Calculated properties

## amorphous phase of In-Ga-Zn-O with 3:2:1 cation stoichiometry, In atom (with a share of the trapped electrons; neighbours O at 2.22, 2.23, 2.27, 2.43 and 2.58 Å; nearest metal Ga at 2.88 Å; 1.66 Å from the defect) at an O vacancy (charge 0; the missing O was bonded to 1 In and 2 Ga; nearest metals In at 1.7 Å, Ga at 1.8 Å, Ga at 2.6 Å, Ga at 3.1 Å and In at 3.8 Å)
LAK on r²SCAN geometries results
remark: such values missed their lab check, which had only other elements; a learned potential made the glass
C_Q (e²qQ/h) of ¹¹⁵In: 101 MHz
asymmetry parameter of the nuclear quadrupole interaction: 0.82

## β-Si3N4(0001) with surface densities of 6.0 nm⁻² for NH2 and 6.0 nm⁻² for NH, band of the rock of CH2 bonded to C and Si (mixed with the rock of CH3 bonded to C; one mode per cell) at the reacting site after the step N-H* + Si(nPr)Cl3 → N-Si(nPr)Cl2* + HCl, supercell cross-section 1.5 nm²
r²SCAN+rVV10 results
remark: not checked against measurements; the product may have lower forms
integrated IR absorption intensity per cell, polarised along the surface normal: 0.1 km/mol

## low-cristobalite SiO2(101) with 4.9 single silanol groups per square nanometre, reaction O-H* + Fe(iPr-amd)2 → O-Fe(iPr-amd)* + HiPr-amd (first ligand exchange; iPr-amd = N,N'-diisopropylacetamidinato), periodic surface cell, 1.63 nm²
ωB97M-V//r²SCAN+rVV10 results
remark: not checked against measurements
reactant adsorption energy (negative if bound): -1.40 eV
ΔE_rxn from the separated reactants to the separated products: -0.66 eV
energy of the separated products relative to the separated reactants, at the best site found: -0.84 eV
E(adsorbed products) − E(separated reactants), before desorption: -2.19 eV
desorption energy of the gaseous product: 1.53 eV

## amorphous In-Ga-Zn oxide (In:Ga:Zn = 4:1:1), In atom (neighbours O at 2.07, 2.14, 2.14, 2.17 and 2.26 Å; nearest metal In at 3.25 Å; 2.89 Å from the defect) at interstitial H (charge +1; as a hydroxyl; nearest metals Ga at 2.7 Å, In at 2.7 Å, In at 2.8 Å, In at 2.9 Å and In at 3.0 Å)
DFT-r2SCAN results
remark: such values missed their lab check, which had only other elements; a learned potential made the glass; includes a lasting rearrangement of the glass
C_Q (e²qQ/h) of ¹¹⁵In: -256 MHz
asymmetry parameter of the nuclear quadrupole interaction: 0.82

## alpha-Al2O3 (space group R-3c), Mo on Al's site, charge +2, spin 1/2, about C1 symmetry, nucleus: Al with 6 O at 1.83 to 2.00 Å, 3.58 Å from the atom with the most spin
DFT-HSE06 results
remark: the isotropic part lacks core polarization
principal ²⁷Al hyperfine coupling of smallest magnitude: 10.3 MHz
aluminum-27 A-tensor principal value ranked second by magnitude: 10.5 MHz
principal ²⁷Al hyperfine coupling of largest magnitude: 14.8 MHz

## clean, 2×1-reconstructed (001) face of silicon, band of the As-H stretch of AsH2 bonded to Si (the higher in wavenumber of 2 such; one mode per cell) at the reacting site after the step AsH3(g) → AsH2* + H* (at the two atoms of one dimer (bare Si and bare Sn)), supercell cross-section 2.4 nm²
r²SCAN+rVV10 results
remark: the product may have lower forms
bond length averaged over the stretching bonds: 1.524 angstrom
Cartesian IFC between the bonded atoms in the bond direction: 16.4 eV/Å²

## reaction Ti(N(CH3)2)3(Cp)* → Ti(CH3NCH2)(N(CH3)2)2(Cp)* + H* on Si/Ti-terminated C54-TiSi2(131) (axes a < b < c)
RPBE//rev-vdW-DF2 results
remark: the barrier may be too low, as DFT didn't follow the whole path
ETS − E(gas-phase reactant): 1.52 eV

## amorphous ZnSnO3, over 5 cells of 105 atoms
PBE0-D3(BJ) on r²SCAN+rVV10 geometries results
remark: a learned potential made the glass
computed median Γ-point band gap including tail states: 3.14 eV

## 1T-hafnium disulphide (space group P-3m1, #164), B_{S} center
r²SCAN+rVV10 with HSE06 band edges results
remark: such peaks were too low in GaN
photoluminescence peak energy for radiative recombination of a valence-band hole with the defect in charge state +1: 0.66 eV

## gas-phase proton-transfer reaction In(CH3O)F2 + CH3OH → In(CH3O)2F + HF
collision-limit rate theory on r²SCAN-D4//ωB97X-D3(BJ) results
remark: the same calculation in ωB97M-V missed its lab check on rates; no saddle was found, and the real rate may be far lower
common logarithm of an upper bound on the second-order rate coefficient in cm³ molecule⁻¹ s⁻¹ at 100 °C in the infinite-pressure limit: -14.5
common logarithm of an upper bound on the second-order rate coefficient in cm³ molecule⁻¹ s⁻¹ at 200 °C in the infinite-pressure limit: -13.7
common logarithm of an upper bound on the second-order rate coefficient in cm³ molecule⁻¹ s⁻¹ at 300 °C in the infinite-pressure limit: -13.2
common logarithm of an upper bound on the second-order rate coefficient in cm³ molecule⁻¹ s⁻¹ at 400 °C in the infinite-pressure limit: -12.8

## amorphous InGaZnO4 of low density (5.24 g/cm³), In atom (neighbours O at 2.01, 2.05, 2.18 and 2.28 Å; nearest metal Ga at 2.94 Å; 5.08 Å from the defect) at an O vacancy holding one H (charge 0; as H on metal; the missing O was bonded to 2 Ga and 1 Zn; nearest metals Ga at 1.7 Å, Zn at 2.0 Å, Ga at 2.3 Å, Zn at 3.0 Å and Zn at 3.4 Å)
LAK on r²SCAN geometries results
remark: not checked against measurements; a learned potential made the glass; it may ionize in a larger cell; the isotropic part lacks core polarization; this form is never the stable one in HSE06
a_iso(¹¹⁵In): 1454 MHz
weakest principal hyperfine coupling to the indium-115 nucleus: 1385 MHz
second-strongest principal hyperfine coupling to the indium-115 nucleus: 1392 MHz
principal ¹¹⁵In hyperfine coupling constant of greatest magnitude: 1585 MHz

## *Al(CH3)2Cl → *Al(CH3)Cl + *CH3 on RhAl(110) (Al/Rh-terminated, Rh precoverage 15.8 nm⁻²), cell cross-section 1.01 nm^2
rev-vdW-DF2 results
remark: this method missed its lab check on clean surfaces' barriers; an adsorbed state may be short-lived; it may split as it lands; no saddle, as the path falls straight to the products; the top lies below the separated reactants or products
E_max(proposed path) − E(adsorbed reactant): -0.07 eV